DFT results

formula & symmetry & theory & result \\
\hline
ordered HgSe0.25S0.75 & #8 & DFT-LDA & V/N 25.6 Å3/atom \\
MoRh2Co & #139 & r2SCAN meta-GGA & formation energy from the elements -0.13 eV per atom \\